Simulation summary

r2SCAN predicts that CeNi₃B₂ (space group P6/mmm) has a density of 8.23 g/cc, a decomposition energy (negative if stable) of 103 meV/atom, an E_coh of 5.43 eV per atom and a density of states at the Fermi level of 0.75 per eV per atom.

r2SCAN+rVV10 predicts that Ac₄Te₅S (space group P2₁/m) has a calculated energy band gap of 0.78 eV.

HSE06 predicts that Ba3TeO4Cl2 (space group Amm2) has a calculated smallest direct band-gap energy E_g,dir of 5.00 eV.

r2SCAN gives Co₆PdPt (space group Pmma) a calculated energy band gap of 0.00 eV.

LDA gives ScMgIn (space group P3m1) (compare: mixture) a band gap calculated within the local density approximation of 0.00 eV.

r2SCAN predicts that ScNi₄Zn (space group F4̄3m) has a calculated energy band gap of 0.00 eV.

HSE06 gives AgGaAl₂O₅ (space group P3m1) an E_form of -2.27 eV per atom.

r2SCAN gives KScCl3 (space group Pnma) a density of 2.45 g/cc, an E_coh of 3.94 eV per atom and a density of states at the Fermi level of 0.084 per eV per atom.

When Fe5Si3 (P63/mcm) is measured, the ordered moment is 1.55 μB (D8_8 (Mn5Si3 type), for Fe, 0 K, 6g site) and the saturation magnetisation is 0.75 T. r2SCAN predicts that Fe5Si3 (space group P63/mcm) has a largest atom-resolved magnetic moment of 2.46 Bohr magnetons, a spontaneous magnetization of 0.00 T, a magnitude of the spin polarisation P at the Fermi energy of 0.0 % and a FM stabilisation energy against the most favourable competing order of -11 meV per magnetic atom.

r2SCAN+rVV10 gives RuC₃O₃I₂ (space group C2/m) a density of 3.77 g/cc, a decomposition energy (negative if stable) of 63 meV/atom and an E_coh of 5.26 eV per atom.

PBE gives ZnGa2GeN4 (space group Pmn21) a density of 5.90 g/cc, a decomposition energy (negative if stable) of -1 meV/atom and an E_coh of 4.21 eV per atom.

r2SCAN predicts that K₃RuO₃ (space group Cmcm) has a net spin moment of 0.00 μB/atom.

PBEsol+DMFT at 600 K predicts that Sr₂MgMn₂Sb₂O₂ (space group I4/mmm) (double counting: following, kelvin: 600) has a share of the density of states projected onto magnetic ions at the poorer edge of that gap of 27 %.

r2SCAN gives PbEuTi₂O₆ (space group Cmmm) a net spin moment of 0.00 μB/atom.

GW (G0W0@r2SCAN) predicts that Ag3VS4 (space group P-43m) (start: r²SCAN) has a calculated energy band gap of 1.78 eV.

r2SCAN+rVV10 gives MgZr₂Br₆ (space group P3̄m1) a volume per atom of 25.2 A^3/atom.

r2SCAN+U gives FeScO2 (space group R-3m) an E_form of -2.62 eV per atom.

r2SCAN gives Rb₂TaBr₆Cl (space group Fd3̄m) a G-modulus of 3 GPa and a Young's modulus of 9 GPa.

r2SCAN+rVV10 predicts that CsK₂VS₄ (space group P4̄) (remark: the crystal is unstable) has an energy required to release solid S of 1.23 eV per atom.

r2SCAN+U gives perovskite KUO₃ a G-modulus of 71.8 GPa.

r2SCAN+rVV10 gives RbAlMoI₇ (space group C2/m) a density of 4.61 g/cc, a decomposition energy (negative if stable) of 18 meV/atom and an E_coh of 2.89 eV per atom.

HSE06 predicts that SrAgSF (space group P4/nmm) has a calculated smallest direct band-gap energy E_g,dir of 2.37 eV.

r2SCAN+U gives MnO₃ (space group P4/mmm) a volume per atom of 12.4 A^3/atom.

PBE gives Nb₅PtAuBe (space group Fmmm) an E_form of -0.21 eV per atom.